orthorhombic ZnBaS$_{2}$ [Pnma] was studied in r2SCAN+SOC, where its valence-band spin-splitting energy equals 0.00 meV, its spin-splitting coefficient α$_{VB}$ equals 0.00 eV Å, its conduction band spin-splitting energy equals 0.00 meV and its linear spin-splitting coefficient of the conduction band equals 0.00 eV Å.
Within r2SCAN+SOC, orthorhombic C$_{10}$H$_{8}$ClN [Pca2$_{1}$] is found to have a valence-band spin-splitting energy of 0.00 meV and a conduction band spin-splitting energy of 0.00 meV.
trigonal SnCaF$_{6}$ [P312] was studied in r2SCAN+SOC, where its valence-band spin-splitting energy equals 17 meV, its spin-splitting coefficient α$_{VB}$ equals 0.06 eV Å and its conduction band spin-splitting energy equals 0.00 meV.
Within r2SCAN+SOC, tetragonal AuFrBr$_{3}$ [I4/mmm] is found to have a valence-band spin-splitting energy of 0.00 meV, a spin-splitting coefficient α$_{VB}$ of 0.00 eV Å, a conduction band spin-splitting energy of 0.00 meV and a linear spin-splitting coefficient of the conduction band of 0.00 eV Å.
Within r2SCAN+SOC, RbAg2NbCl8 [P-1] is found to have a valence-band spin-splitting energy of 0.00 meV, a spin-splitting coefficient α$_{VB}$ of 0.00 eV Å, a conduction band spin-splitting energy of 0.00 meV and a linear spin-splitting coefficient of the conduction band of 0.00 eV Å.
Within r2SCAN+SOC, orthorhombic AlLu$_{3}$O$_{6}$ [Cmc2$_{1}$] is found to have a valence-band spin-splitting energy of 5 meV and a conduction band spin-splitting energy of 0.00 meV.
Within r2SCAN+SOC, monoclinic CdCs$_{2}$O$_{2}$ [C2/m] is found to have a valence-band spin-splitting energy of 0.00 meV, a spin-splitting coefficient α$_{VB}$ of 0.00 eV Å, a conduction band spin-splitting energy of 0.00 meV and a linear spin-splitting coefficient of the conduction band of 0.00 eV Å.
triclinic GaInS$_{3}$ [P1] was studied in r2SCAN+SOC, where its valence-band spin-splitting energy equals 0.00 meV and its conduction band spin-splitting energy equals 0.00 meV.
Within r2SCAN+SOC, SnO2 [I4/m] is found to have a valence-band spin-splitting energy of 0.00 meV, a spin-splitting coefficient α$_{VB}$ of 0.00 eV Å, a conduction band spin-splitting energy of 0.00 meV and a linear spin-splitting coefficient of the conduction band of 0.00 eV Å.
monoclinic (H$_{3}$O)$_{2}$SO$_{4}$·6H$_{2}$O [Cc] was studied in r2SCAN+SOC, where its valence-band spin-splitting energy equals 1 meV and its conduction band spin-splitting energy equals 0.00 meV.
Within r2SCAN+SOC, Ba3H2As4O14 [C2/c] is found to have a valence-band spin-splitting energy of 0.00 meV, a spin-splitting coefficient α$_{VB}$ of 0.00 eV Å, a conduction band spin-splitting energy of 0.00 meV and a linear spin-splitting coefficient of the conduction band of 0.00 eV Å.
Within r2SCAN+SOC, triclinic C$_{13}$H$_{14}$N$_{2}$O$_{3}$S [P$\bar{1}$] is found to have a valence-band spin-splitting energy of 0.00 meV, a spin-splitting coefficient α$_{VB}$ of 0.00 eV Å, a conduction band spin-splitting energy of 0.00 meV and a linear spin-splitting coefficient of the conduction band of 0.00 eV Å.
KPb2ScCl8 [P2/m] was studied in r2SCAN+SOC, where its valence-band spin-splitting energy equals 0.00 meV, its spin-splitting coefficient α$_{VB}$ equals 0.00 eV Å, its conduction band spin-splitting energy equals 0.00 meV and its linear spin-splitting coefficient of the conduction band equals 0.00 eV Å.
Within r2SCAN+SOC, KLiBaZnF6 [F-43m] is found to have a valence-band spin-splitting energy of 0.00 meV and a conduction band spin-splitting energy of 0.00 meV.
LiInTeS4 [Imma] was studied in r2SCAN+SOC, where its valence-band spin-splitting energy equals 0.00 meV, its spin-splitting coefficient α$_{VB}$ equals 0.00 eV Å, its conduction band spin-splitting energy equals 0.00 meV and its linear spin-splitting coefficient of the conduction band equals 0.00 eV Å.
monoclinic BaPd(NO$_{2}$)$_{4}$·H$_{2}$O [P2$_{1}$/c] was studied in r2SCAN+SOC, where its valence-band spin-splitting energy equals 0.00 meV, its spin-splitting coefficient α$_{VB}$ equals 0.00 eV Å, its conduction band spin-splitting energy equals 0.00 meV and its linear spin-splitting coefficient of the conduction band equals 0.00 eV Å.